Simulation summary

With r2SCAN, we obtain for Al₅Ga₂Sc₄ [P2/m, monoclinic] an elastic tensor component C44 of 80.1 GPa, an elastic tensor component C55 of 51.4 GPa, an elastic tensor component C66 of 77.8 GPa, an elastic tensor component C15 of -4.3 GPa, an elastic tensor component C25 of 2.2 GPa and an elastic tensor component C35 of 5.4 GPa.
With r2SCAN+rVV10, we obtain for ruthenium tribromide [P6₃/mcm, hexagonal] an interband ε2 at 0.5 eV of 2.8, an interband ε2 at 0.75 eV of 0.84, an interband ε2 at 1 eV of 0.36, an interband ε2 at 1.25 eV of 0.41, an interband ε2 at 1.5 eV of 1.2 and an interband ε2 at 2 eV of 3.1.
Calculations on V₂HfMnO₆ [P1, triclinic] with r2SCAN+U yield an elastic tensor component C11 of 310 GPa, an elastic tensor component C12 of 165 GPa, an elastic tensor component C13 of 129 GPa, an elastic tensor component C22 of 308 GPa, an elastic tensor component C23 of 130 GPa and an elastic tensor component C33 of 255 GPa.
With r2SCAN shifted to the HSE06 gap, we obtain for Ga₅In₃O₁₂ [Ia3̄d, cubic] a direct absorption edge (α = 10 μm⁻¹) of 4.36 eV, a direct absorption coefficient at 589 nm of 0.00 per μm and an ideal PCE at 0.5 μm absorber thickness (direct transitions only) of 0.4 %.